Simulation summary

formula & symmetry & system & method & result \\
\hline
V5Cr3 & P4/mmm, No. 123 & (110) surface, 10.2 Å film & SevenNet-l3i5 (machine-learned potential) & surface energy σ 2.72 J/m^2 \\
Ti3VRu2Si4 & Amm2, No. 38 & - & DFT-PBEsol & net magnetization 0.05 μB/atom \\
ZrIrSi & Pnma, No. 62 & (100) surface, 6.5 Å film & SCAN+rVV10 & density of states N(E) averaged over approximately EF ± 0.2 eV 0.734 states/eV per atom \\
ordered Hf0.25Ti0.75Se2 & P1, No. 1 & - & SevenNet-l3i5+D3(BJ) (machine-learned potential) & bulk elastic modulus 71 GPa \\
AuSb & Pnma, No. 62 & - & DFT-PBEsol & ΔHf -0.06 eV/atom \\
Au6Ag2Ge & Cmmm & (010) surface, 21.1 Å film & r²SCAN+SOC & workfunction 4.92 eV \\
BaRuV2O8 & P-3m1, No. 164 & (10-10) surface, 9.5 Å film & HISS & maximum local spin moment 0.923 μB \\
La2Ir3AgSb4 & C222, No. 21 & Ga substituting for Sb (GaSb) (site 3 of 3), 1 in 12 & DFT-PBEsol & substitutional energy 0.27 eV \\